First-principles data

When B_Si at the coincidence-site interface between C54 TiSi$_{2}$(001) and TiN(111) terminated by N (energetically most stable site, solute density 1 per 1.38 nm², commensurate at 7:19 surface cells, rotated through 4.2°, TiN lattice strained by -3.1% and -3.6%, axes labelled so a < b < c) is calculated with r²SCAN (remark: an idealized interface, with no sites tried inside the TiN), the shortest B-Si distance from the solute is 1.97 angstrom, the shortest B-Ti distance from the solute is 2.41 angstrom, the Bader charge of the B solute is -2.26 e and the B solute Voronoi volume is 11.6 Å³.